Interstitial nitrogen adjacent to the vacancy (Nᵢ–V_Rh) in Rh (Fm3̄m, cubic) was studied in RPBE (remark: not checked against measurements), where its formation energy relative to that of N's most stable site equals 0.88 eV. Interstitial N next to a vacancy of Al in Zr4Al3 (P6/mmm) was studied in r²SCAN (remark: not checked against measurements), where its formation energy relative to that of N's most stable site (extreme Zr-rich limit, where a native defect costs no energy) equals 0.46 eV, its formation energy relative to that of N's most stable site (extreme Al-rich limit, where a native defect costs no energy) equals 2.24 eV and its formation energy relative to that of N's most stable site (chemical potentials midway between their two extremes) equals 1.35 eV. Within GGA-PBEsol, off-center N on the Si site in NbSi₂ (P6₂22, hexagonal) (remark: not checked against measurements) is found to have a formation energy relative to that of N's most stable site (extreme Nb-rich limit, where a native defect costs no energy) of 0.02 eV, a formation energy relative to that of N's most stable site (extreme Si-rich limit, where a native defect costs no energy) of 2.77 eV and a formation energy relative to that of N's most stable site (chemical potentials midway between their two extremes) of 1.12 eV.